Computed values

| compound | space group | theory | remark | largest atomic moment [μB] | magnetisation [T] | lead of parallel spins over the best other order [meV per magnetic atom] |
|---|---|---|---|---|---|---|
| AuVO4 | Imma | r²SCAN | - | 0.32 | 0.14 | 248 |
| In4CuSbF20 | P-1 | HSE06+D3 | the magnetic order is undecided | 1.33 | 0.06 | 0.0 |
| Ir2Cr3KS8 | C2/m | r²SCAN | the magnetic order is undecided | 2.73 | 0.13 | -5 |
| LuPuO4 | R-3m | r²SCAN | - | 2.84 | 0.48 | 2 |